Simulation summary

Q: What does r2SCAN on HSE06 geometries give for a vacancy of Si next to interstitial Li in diamond cubic Si in Fd-3m (charge +1, spin 1, about Cs symmetry, nucleus: Si with 3 Si at 2.32 to 2.36 Å and 1 Li at 2.54 Å, 4.26 Å from the atom with the most spin) (remark: the isotropic part lacks core polarization)?
A: The isotropic hyperfine constant a(²⁹Si) is -59.9 MHz and the axial spin-dipolar term b of the ²⁹Si A-tensor (A∥ = a_iso + 2b) is -20.5 MHz.